Simulation summary

[r2SCAN] amorphous InGaZnO_x (In/Ga/Zn molar ratio 1/3/6), O atom (bonded to 2 Ga and 2 Zn; 3.06 Å from the defect) at an O vacancy with one H 3.6 Å away (charge -1; as H on metal; the missing O was bonded to 4 Zn; the metals nearest to the vacant site are Zn at 1.6 Å, In at 1.6 Å, Zn at 1.9 Å, Zn at 3.3 Å and Zn at 3.5 Å) (remark: not checked against measurements; a learned potential made the glass; metals trap two of the electrons, and in HSE06 such forms are almost never as stable as charge +1; without the cell's charged background, about 0.2 eV higher per unit of positive charge; with the core hole its sign may differ): O 1s binding energy shift in the initial-state approximation, relative to the O mean in the pristine film = 0.40 eV, ΔE_B(O 1s, initial state) with respect to the same site in the defect-free cell = 0.04 eV
[r2SCAN+rVV10] hydroxylated monoclinic ZrO2(-111), with 4.5 bridging OH per nm², N atom (in C6H16HfN2; bonded to 2 C and Hf; accepting an H bond from O) of the adsorbed product of the step O-H* + O-Hf(NEtMe)3* → (O)2Hf(NEtMe)2* + HNEtMe (earlier: Hf(NEtMe)4 binds at O-H and loses NEtMe as HNEtMe), coverage 0.75 per nm² (remark: the product may have lower forms): bond distance R(N–C) = 1.46 angstrom, bond distance R(N–Hf) = 2.05 angstrom, accepted H-bond length (H···acceptor, O donor) = 2.08 angstrom, height relative to the topmost heavy atom of the surface before adsorption = 2.1 angstrom
[HSE06] ZrSiO4 (I41/amd), Al on Si's site next to Al on Si's site, charge -1, spin 1/2, about Cs symmetry, nucleus: Zr with 8 O at 2.08 to 2.32 Å, 2.22 Å from the atom with the most spin (remark: this charge is never the stable one; the isotropic part is numerically unsure by about 3 MHz; the isotropic part lacks core polarization): isotropic hyperfine parameter a for zirconium-91 = 9.40 MHz
[r2SCAN] 2H-MoS₂, complex of niobium replacing molybdenum and a hydrogen interstitial (Nb_Mo–Hᵢ), 2H polytype, experimental lattice constants, charge state 0: Bader partial charge q on one sulfur atom lying 0.9 Å from the defect center = -0.54 e, ⟨q_Bader⟩ over 2 S atoms at 2.5 Å from the defect centre = -0.70 e, Bader partial charge q on one sulfur atom lying 3.1 Å from the defect center = -0.70 e, Bader partial charge q on one sulfur atom lying 3.4 Å from the defect center = -0.65 e, ⟨q_Bader⟩ over 2 Mo atoms at 3.6 Å from the defect centre = 1.22 e, q_Bader(S) at 3.9 Å from the defect centre (mean of 2 atoms, lower-valued of 2 distinct sets there) = -0.69 e
[HSE06 on r2SCAN geometries] non-crystalline In₂O₃, O atom (bonded to 3 In; 3.58 Å from the defect) at interstitial H (charge -1; as a hydroxyl; nearest metals In at 2.5 Å, In at 2.6 Å, In at 2.8 Å, In at 2.9 Å and In at 3.3 Å) (remark: such values missed their lab check; a learned potential made the glass; it may ionize in a larger cell; metals trap two of the electrons, and in HSE06 such forms are almost never as stable as charge +1): electric quadrupole coupling constant C_Q of the O-17 nucleus = 5.09 MHz
[RPBE on r2SCAN geometries] MoC (P6̄m2, hexagonal), silver replacing carbon (Ag_C), chemical potentials bounded by the elemental phases or spontaneous vacancy formation, competing compounds not considered (remark: not checked against measurements): dissolution energy of Ag from bulk Ag (Mo-rich) = 8.33 eV, dissolution energy of Ag from bulk Ag (C-rich) = 8.70 eV
[PBEsol (partly with r2SCAN force constants) + T-matrix and Boltzmann transport] 4H-SiC, iron replacing carbon (Fe_C), 4H polytype, charge +1 on a k C site, 1 unpaired electron, Fe moved off the lattice site to sit like an interstitial by a vacancy, no scattering by free carriers, N_d = 1×10²⁰ cm⁻³ (remark: the same calculation in r2SCAN missed its lab check on dopants that give free carriers; the defect's scattering is probably a little low; leaves out scattering by the defect's spin or reorientation; may not be converged in the phonon mesh; from a small supercell, whose images affect the defect strongly): in-plane (⊥ c) lattice thermal conductivity at room temperature = 123 W/m·K, phonon thermal conductivity parallel to the c-axis at room temperature = 114 W/m·K
[PBEsol] Al-doped ferroelectric ZrO₂ (Pca21, 6.25% cation substitution, 1.56% of O sites vacant for charge compensation) with dopants filling adjacent (001) cation planes one after another, mechanically free, Zr₃₀Al₂O₆₃ cell, lowest of the unconstrained pathways found for reversing the polarization of 32 formula units (remark: not checked against measurements): energy barrier for polarization reversal = 30.1 meV per formula unit